Simulation summary

Task: estimate the r2SCANh result for MnCu₂SiSe₄ (I4̄2m).
Answer: computed max. energy gap near E_F 1.702 eV, computed energy of the lowest unoccupied state relative to the highest occupied state 1.702 eV and highest spin moment of any atom 4.503 Bohr magnetons